Calculated properties

Calculations on NbRbS3 (space group Amm2) with PET-OMAD-S (machine-learned potential) yield a formation energy per atom of -1.03 eV atom⁻¹.

Calculations on CdMgSSe2Zn (space group P21) with DFT (PBEsol) yield a mean atomic volume of 24.3 Å³ per atom.

Calculations on Cl5La3O4Ti (space group Pnma) with PET-OMat-S (machine-learned potential) yield a mean atomic volume of 19.7 Å³ per atom.

With DFT-LDA, we obtain for Fe3C (space group P6322) (-2.25% biaxial strain in the (0001) plane) a DOS within ~0.2 eV of EF of 0.847 states/eV per atom, a spin polarization P close to the Fermi level of -32.08 % and a maximum spin magnetic moment on a single atom of 1.730 μB.